ordered Cd0.5Zn0.5Te (space group P3m1) by DFT-LDA -> average volume per atom 30 Å³/atom
AuScO2 (space group P63/mmc), +1.5% biaxial strain in the (0001) plane by DFT (PBEsol) -> cell parameter a 3.261 angstrom, cell length c 12.02 angstrom, ρ_calc 8.220 g/cm³, largest O–ligand distance in the first coordination shell 2.119 angstrom, ε_⊥ (normal to the (0001) plane) -0.915 %